Simulation summary

formula, symmetry, functional, result
ZnPd7Se16O40, P-1, HSE06+D3, calculated band gap in the presence of spin-orbit coupling 3.05 eV; ρ 4.93 g/cm3; decomposition energy (negative if stable) 8 meV/atom
Sc₁₂Cu₁₁Sr₁₂TlSe₃₆, "Imm2, no. 44", hybrid DFT (HSE06), calculated band gap in the presence of spin-orbit coupling 0.93 eV